First-principles data

MoN, (11-20) film, about 7 Å thick by DFT (LDA) → E$_{vac}$ − E$_F$ 4.65 eV
Y$_2$Re$_2$AlSb [Amm2, #38], (010) face, 8.4 Å thick by DFT-PBE → E$_{vac}$ − E$_F$ 4.05 eV
HfMoSi [Pnma, #62], (010) face, 5.2 Å thick by DFT-PBEsol → E$_{vac}$ − E$_F$ 4.09 eV
hcp elemental lead, (0001) face, 17.5 Å thick by optB88-vdW → E$_{vac}$ − E$_F$ 3.79 eV [measured: Pb (Fm-3m): work function 4.3 eV (photoelectric effect)]